an O vacancy with added S near the interface of amorphous Al2O3 on β-Ga2O3(-201), 1.1 Å into the amorphous Al2O3 from interface 1
functional: r²SCAN
remark: one site in one model; includes a wider rearrangement of the stack; the same calculation in HSE06 missed its lab check
transition level above valence band of β-Ga2O3 (+2/0): 1.15 eV

missing O atom near the interface of noncrystalline SiO$_2$ with the β-Ga$_2$O$_3$($\bar{2}$01) surface, 2.9 Å into β-Ga$_2$O$_3$ from interface 1, site bonded to 4 Ga
functional: TASK
remark: one site in one model; a metastable level in HSE06; not converged with the cell's size; the same calculation in HSE06 missed its lab check
transition level above valence band of β-Ga2O3 (+2/+1): 2.80 eV
transition level above valence band of β-Ga2O3 (-1/-2): 2.53 eV